DFT results

Task: estimate the DFT-PBEsol result for nitrogen grain-boundary diffusion along the CSL Σ5 (210)[001] symmetric tilt boundary in face-centred cubic iridium (remark: the same calculation in r2SCAN missed its lab check).
Answer: migration barrier of the interstitial N (along [001]) 0.60 eV and migration barrier of the interstitial N (along [1-20]) 1.11 eV

Q: What does RPBE give for N diffusion along the Σ11 (332)[1-10] symmetric tilt grain boundary in bcc Mo (remark: the same calculation in r2SCAN missed its lab check)?
A: The migration barrier of the interstitial N (along [1-10]) is 1.90 eV and the migration barrier of the interstitial N (along [11-3]) is 1.36 eV.